Calculated properties

The (100) surface of In2SbAs in P-4m2 (15.9 Å film) was studied in GGA-PBE, where its E$_{surf}$ equals 0.38 J/m².

a (010)-oriented orthorhombic palladium monosilicide surface (film thickness 13.8 Å) was studied in GGA-PBE (remark: doubtful: it includes the strain energy of another functional's geometry), where its E$_{surf}$ equals 1.38 J/m².

a (010)-oriented Ge2 Pd1 Pt1 surface in No. 26 (film thickness 12.5 Å) was studied in GGA-PBE, where its E$_{surf}$ equals 1.50 J/m².

a (110)-oriented Pb1 Pd1 Ru1 Zn1 surface in No. 99 (film thickness 4.6 Å) was studied in r2SCAN+SOC (remark: doubtful: it includes the strain energy of another functional's geometry), where its E$_{surf}$ equals 0.78 J/m².